{"formula": "Sb3AsSe3", "sg": "R3m", "case": "Sn-on-As substitution, on 1 of 4 sublattice sites", "xc": "PBEsol+D3(BJ)", "remark": "doubtful: it includes the strain energy of another functional's geometry", "energy of substitution [eV]": -0.23}
{"formula": "alpha-cristobalite-like CO2", "sg": "P41212", "case": "(001) slab, 4.2 Å thick layer", "xc": "DFT (r2SCAN)", "remark": "doubtful: it includes the strain energy of another functional's geometry", "γ_surf [J/m2]": -0.41}
{"formula": "B1 InN", "case": "(001) slab, 7.0 Å thick layer", "xc": "DFT (PBEsol)", "γ_surf [J/m2]": 0.94}
{"formula": "PbSb2O6-type SrSb2O6", "sg": "P-31m", "case": "(11-20) surface, 8.1 Å film", "xc": "DFT (PBE)", "electron affinity χ [eV]": 5.16}
{"formula": "sphalerite-type ZnTe", "observed": "bulk modulus = 50.9 GPa", "xc": "vdW-DF-cx", "bulk modulus B [GPa]": 49}
{"formula": "NbW2CrP2", "sg": "P4mm", "case": "(110) slab, 4.5 Å thick layer", "xc": "DFT (r2SCAN)", "remark": "doubtful: it includes the strain energy of another functional's geometry", "γ_surf [J/m2]": 1.74}
{"formula": "Rb2Se3", "sg": "Cmc21", "xc": "rSCAN", "remark": "doubtful: it includes the strain energy of another functional's geometry", "E_f [eV per atom]": -0.92}
{"formula": "SnPtS2Se2", "sg": "P-3m1", "case": "neutral S vacancy, calculated in a cell of 24 atoms", "xc": "PBE+D3(BJ)", "mean outward relaxation of the nearest neighbours around the defect [angstrom]": -0.087, "largest host-atom relaxation distance [angstrom]": 1.117}